First-principles data

1. Ca2La3V3O13 (P63/m): r2SCAN meta-GGA (remark: the magnetic order is undecided) magnetization M 0.10 μB per atom